First-principles data

With r²SCAN, we obtain for monoclinic Sc₈MgZr₂ (space group C2/m) a net magnetization of 0.00 μB per atom.